Calculations on orthorhombic Ba3Sr5Mg (Imm2) (+0.75% biaxial strain in the (010) plane) with DFT-PBEsol yield a density of states within about 0.2 eV of the Fermi level of 1.089 states/eV per atom, an energy relative to the unstrained cell of 0.269 meV/atom and a mean in-plane stress, positive in tension of 0.125 GPa.
Calculations on orthorhombic HfTi4N5 (Immm) (-0.5% uniaxial strain along [010]) with LAK yield a density of states within about 0.2 eV of the Fermi level of 0.398 states/eV per atom.
Calculations on h-TiAl2 (+4.5% shear strain between [001] and [010]) with DFT-HSE06 yield a density of states within about 0.2 eV of the Fermi level of 0.304 states/eV per atom.
With revM06, we obtain for tetragonal Sc2SnTe (I-42d) a computed smallest direct gap of 2.168 eV.
With DFT-r2SCAN, we obtain for tetragonal BaCaSb (P4/nmm) a density of states within about 0.2 eV of the Fermi level of 1.536 states/eV per atom.
Calculations on CuAgAl2S3Te (Cm) with DFT-PBEsol (remark: doubtful) yield a hole mass (harmonic mean over directions) of 0.502 m_e.
Calculations on tetragonal Al7PSb6 (I-4m2) (+1.5% uniaxial strain along [100]) with DFT-PBEsol yield a volume of 28.1 Å³/atom.
Calculations on monoclinic Ir3RhAl4 (P2/m) with DFT-PBEsol yield a density of states within about 0.2 eV of the Fermi level of 0.522 states/eV per atom.
Calculations on monoclinic Mg2Pb3GeSn2Se8 (C2/m) with PET-MAD-S 1.6 (machine-learned potential) yield a volume of 26.1 Å³/atom.
Calculations on Sc2Rh4ZnSn (R-3m) with r2SCAN+rVV10 yield an energy of formation of -0.93 eV/atom.
Calculations on tetragonal Rb2CdGeTe4 (I-42m) with PET-OMAD-S (machine-learned potential) yield an elastic constant C44 of 7.07 GPa, a Poisson's ratio (Hill average) of 0.276, a longitudinal speed of sound in a polycrystal of 2.392 km/s, a transverse speed of sound in a polycrystal of 1.329 km/s and an elastic Debye temperature of 135.8 K.
With PET-OMat-S (machine-learned potential), we obtain for monoclinic Al2B4As3PSb2 (Cm) (+1.5% uniaxial strain along [010]) an energy relative to the unstrained cell of 1.740 meV/atom and a uniaxial stress, positive in tension of 2.094 GPa.